BN (F-43m), in shear on (111) along [1-10], other stresses relaxed / DFT-r2SCAN / elastic strain energy per atom at a shear strain of 21%: 271.5 meV atom⁻¹ / elastic strain energy per atom at a shear strain of 24.5%: 359.5 meV atom⁻¹ / elastic strain energy per atom at a shear strain of 28%: 454.9 meV atom⁻¹ / elastic strain energy per atom at a shear strain of 28.9%: 481.1 meV atom⁻¹ / elastic strain energy per atom at a shear strain of 29.3%: 494.3 meV atom⁻¹